Calculated properties

We ran r2SCAN+rVV10 on orthorhombic Ta6W5Os intermetallic (Immm, no. 71) and found that its bulk modulus is 275 GPa.
When CaY2Te4 (C2/m) is calculated with HSE06, of the electrons alone, at long wavelengths, the linear birefringence is 0.255 and the n is 2.577.
When MgGa2SnN4 (I-42m) is calculated with r²SCAN, the atomic volume is 12.6 Å³ per atom.
We ran rev-vdW-DF2 on orthorhombic F6 N1 O2 Sb1 (Cmmm, no. 65) and found that its formation energy from the elements is -1.66 eV atom⁻¹.